phosphosilicate glass with one P to eight Si (modelled as Si32P4O74), one NH3 molecule, at one cell's bottleneck, in a ring of 7 Si, 2 P and 9 O atoms, centred 2.32 Å from the nearest atom of the undisturbed glass, closest contact H to O 2.05 Å / transition-state theory on r2SCAN+rVV10 (remark: not checked against measurements; the glass is a bond-switching model; may hold only below about 10^3 Pa; uncertain by an order of magnitude or more; a real film may be far more permeable) / decimal logarithm of the permeability P (mol m⁻¹ s⁻¹ Pa⁻¹) of that simulation cell in the dilute-gas limit at 25 °C: -18.3
methylated silica glass (SiCOH) with three Si atoms for every two methyl groups (simulation cell Si27C18O45H54), one HF molecule / transition-state theory on rev-vdW-DF2 on r2SCAN+rVV10 geometries (remark: not checked against measurements; the glass is a bond-switching model; uncertain by an order of magnitude or more; a real film may be far more permeable; in some cells what the saddle joins is unconfirmed, or a lower path may be missing, or the top is approximate, as no saddle converged, or the gas only turns or shifts at the saddle, or one of the path's saddles is unconfirmed, so the barrier may be too low) / base-10 logarithm of the dilute-gas permeability P in mol/(m s Pa) at 200 °C, median across 5 cells: -12.1 / base-10 logarithm of the dilute-gas permeability P in mol/(m s Pa) at 400 °C, median across 5 cells: -12.4
a-GeS2, one He atom / transition-state theory on PBE0-D3(BJ) on r2SCAN+rVV10 geometries (remark: not checked against measurements; a learned potential made the glass; uncertain by an order of magnitude or more; a real film may be far more permeable; in some cells a lower path may be missing) / base-10 logarithm of the dilute-gas permeability P in mol/(m s Pa) at 25 °C, median across 5 cells: -17.3 / base-10 logarithm of the dilute-gas permeability P in mol/(m s Pa) at 200 °C, median across 5 cells: -15.7 / base-10 logarithm of the dilute-gas permeability P in mol/(m s Pa) at 400 °C, median across 5 cells: -14.8
hydrogenated amorphous SiCN with 21 atomic percent hydrogen (simulated as Si46N32C26H28), one NO molecule, at one cell's bottleneck, centred 1.83 Å from the nearest atom of the undisturbed glass, closest contact O to H 1.93 Å / transition-state theory on r2SCAN+rVV10 (remark: not checked against measurements; the glass is a bond-switching model; the search can miss sites where the gas takes an electron or reacts; for the intact gas, which may also react with the glass; the gas reacts beyond the saddle; uncertain by an order of magnitude or more; a real film may be far more permeable) / decimal logarithm of the permeability P (mol m⁻¹ s⁻¹ Pa⁻¹) of that simulation cell in the dilute-gas limit at 25 °C: -31.6 / decimal logarithm of the permeability P (mol m⁻¹ s⁻¹ Pa⁻¹) of that simulation cell in the dilute-gas limit at 200 °C: -25.7 / decimal logarithm of the permeability P (mol m⁻¹ s⁻¹ Pa⁻¹) of that simulation cell in the dilute-gas limit at 400 °C: -22.7
amorphous SiO2 structure of typical density obtained via bond-switching moves, one H2O molecule, at one cell's bottleneck, in a ring of 8 Si and 8 O atoms, centred 2.4 Å from the nearest atom of the undisturbed glass, closest contact H to O 1.85 Å / transition-state theory on r2SCAN+rVV10 (remark: not checked against measurements; the glass is a bond-switching model; uncertain by an order of magnitude or more; a real film may be far more permeable) / decimal logarithm of the permeability P (mol m⁻¹ s⁻¹ Pa⁻¹) of that simulation cell in the dilute-gas limit at 200 °C: -15.8 / decimal logarithm of the permeability P (mol m⁻¹ s⁻¹ Pa⁻¹) of that simulation cell in the dilute-gas limit at 400 °C: -15.6 / decimal logarithm of the permeability P (mol m⁻¹ s⁻¹ Pa⁻¹) of that simulation cell in the dilute-gas limit at 900 °C: -15.2
hydrogenated amorphous SiC with 42 atomic percent hydrogen (simulated as Si40C44H60), one H2 molecule / transition-state theory on r2SCAN on r2SCAN+rVV10 geometries (remark: not checked against measurements; the glass is a bond-switching model; uncertain by an order of magnitude or more; a real film may be far more permeable) / base-10 logarithm of the dilute-gas permeability P in mol/(m s Pa) at 25 °C, median across 5 cells: -29.0 / base-10 logarithm of the dilute-gas permeability P in mol/(m s Pa) at 200 °C, median across 5 cells: -23.1 / base-10 logarithm of the dilute-gas permeability P in mol/(m s Pa) at 400 °C, median across 5 cells: -20.1
amorphous hydrogenated carbon (a-C:H) containing 36 at.% hydrogen (C96H54 model), one H2O molecule, at one cell's bottleneck, in a ring of 26 C atoms, centred 1.39 Å from the nearest atom of the undisturbed glass, closest contact H to H 1.83 Å / transition-state theory on r2SCAN+rVV10 (remark: not checked against measurements; the glass is a bond-switching model; for the intact gas, which may also react with the glass; uncertain by an order of magnitude or more; a real film may be far more permeable) / decimal logarithm of the permeability P (mol m⁻¹ s⁻¹ Pa⁻¹) of that simulation cell in the dilute-gas limit at 200 °C: -32.9 / decimal logarithm of the permeability P (mol m⁻¹ s⁻¹ Pa⁻¹) of that simulation cell in the dilute-gas limit at 400 °C: -27.7
a-Si4O5N2, one He atom / transition-state theory on r2SCAN+rVV10 (remark: not checked against measurements; a learned potential made the glass; uncertain by an order of magnitude or more; a real film may be far more permeable) / base-10 logarithm of the dilute-gas permeability P in mol/(m s Pa) at 25 °C, median across 5 cells: -19.6 / base-10 logarithm of the dilute-gas permeability P in mol/(m s Pa) at 200 °C, median across 5 cells: -17.1 / base-10 logarithm of the dilute-gas permeability P in mol/(m s Pa) at 400 °C, median across 5 cells: -15.8 / base-10 logarithm of the dilute-gas permeability P in mol/(m s Pa) at 900 °C, median across 5 cells: -14.5